Relaxed structures from a DFT study of the gas-phase ligand exchange Ti(CH3)2Cp2 + AlCl3 → Ti(CH3)2CpCl + AlCpCl2

They can include metastable forms and fragments. Learned potentials proposed many of the starting structures.

A free molecule (7 C, 1 Cl, 11 H and 1 Ti atoms, singlet), relaxed in ωB97X-D3(BJ):
20
pbc="F F F"
Ti -0.684 -0.07 0.086
C -0.488 -2.118 0.299
H -0.707 -2.647 -0.643
H -1.274 -2.374 1.032
H 0.49 -2.448 0.682
C -0.538 0.521 2.062
H 0.44 0.327 2.529
H -1.311 -0.085 2.569
H -0.795 1.586 2.187
C 1.017 1.538 -0.197
H 1.214 2.268 0.586
C 1.624 0.264 -0.318
H 2.353 -0.164 0.371
C 1.075 -0.383 -1.451
H 1.325 -1.383 -1.801
C 0.118 0.488 -2.027
H -0.519 0.268 -2.884
C 0.082 1.675 -1.253
H -0.586 2.521 -1.413
Cl -2.836 0.217 -0.415

The reactants' complex (1 Al, 12 C, 3 Cl, 16 H and 1 Ti atoms, singlet), relaxed in ωB97X-D3(BJ):
33
pbc="F F F"
Ti -0.499 -0.042 0.081
C -0.708 -0.067 2.206
H -0.469 0.915 2.637
H -0.024 -0.808 2.645
H -1.734 -0.334 2.509
C 1.68 0.245 0.312
H 1.773 0.131 -0.778
H 1.937 -0.605 0.949
H 1.773 1.248 0.737
C -2.277 1.196 -0.784
H -3.218 0.702 -1.022
C -1.173 1.373 -1.665
H -1.11 1.034 -2.698
C -0.172 2.085 -0.969
H 0.807 2.365 -1.36
C -0.644 2.333 0.342
H -0.088 2.827 1.138
C -1.948 1.797 0.453
H -2.576 1.821 1.342
C -0.071 -1.763 -1.496
H 0.584 -1.581 -2.349
C -1.468 -1.575 -1.458
H -2.086 -1.213 -2.278
C -1.919 -1.89 -0.154
H -2.946 -1.822 0.207
C -0.802 -2.339 0.598
H -0.826 -2.687 1.628
C 0.338 -2.258 -0.227
H 1.358 -2.532 0.039
Al 3.759 0.348 -0.055
Cl 4.161 -1.539 -0.952
Cl 4.671 0.652 1.824
Cl 3.919 1.984 -1.404

An intermediate (1 Al, 12 C, 3 Cl, 16 H and 1 Ti atoms, singlet), relaxed in ωB97X-D3(BJ):
33
pbc="F F F"
Ti -0.314 0.027 -0.785
C -1.875 1.139 -1.642
H -1.846 1.196 -2.738
H -2.869 0.792 -1.321
H -1.709 2.152 -1.23
C 0.861 1.107 -2.175
H 0.424 1.123 -3.183
H 1.908 0.775 -2.257
H 0.853 2.14 -1.783
C 1.598 0.497 0.686
H 2.041 0.206 -0.269
C 1.538 -0.347 1.8
H 1.739 -1.418 1.821
C 1.196 0.455 2.941
H 1.45 0.158 3.968
C 1.137 1.838 2.484
H 0.897 2.694 3.117
C 1.365 1.856 1.127
H 1.353 2.739 0.487
C 0.212 -1.623 -2.329
H 0.812 -1.402 -3.209
C -1.203 -1.548 -2.241
H -1.88 -1.244 -3.037
C -1.579 -1.94 -0.933
H -2.591 -1.938 -0.529
C -0.407 -2.253 -0.209
H -0.373 -2.539 0.842
C 0.7 -2.057 -1.071
H 1.749 -2.193 -0.807
Al -0.79 -0.006 3.137
Cl -1.741 0.545 1.236
Cl -1.007 -2.098 3.439
Cl -1.648 1.165 4.665
